First-principles data

| Crystal | Space group | System | Theory | C_Q(³⁵Cl) [MHz] | Site spin magnetisation (Voronoi-cell integration) [electrons] |
|---|---|---|---|---|---|
| 4H-carborundum | P6_3mc | complex of a Cl substitutional on C and a vanadium substitutional on Si, 4H polytype, charge 0, spin 1, on the quasi-cubic site of C and the quasi-cubic site of Si, about Cs symmetry, nucleus: Cl with 2 Si at 2.23 to 2.24 Å and 1 V at 2.35 Å, part of the defect, 2.35 Å from the atom with the most spin | DD-PBE0 on HSE06 geometries | 20.3 | 0.037 |
| cubic yttrium sesquioxide | Ia-3 | Cl substitutional on O, charge 0, spin 1/2, about C1 symmetry, nucleus: Cl with 4 Y at 2.53 to 2.75 Å and 1 O at 2.89 Å, part of the defect, 2.64 Å from the atom with the most spin | r²SCAN on HSE06 geometries | -5.87 | 0.009 |